Calculated properties

At the r2SCAN+rVV10 on rescaled PBEsol geometries level, the solute Mo on the (0001) surface of Ru in P63/mmc (unreconstructed, with the A step (close-packed, with a square microfacet), on the vicinal (01-19) surface with terraces 10.5 Å wide on average, between A and B steps in turn, one Mo per 8.1 Å of step, with Mo in place of a top-layer Ru atom in the terrace's middle) shows a μ(Mo) of 0.0 μ_B.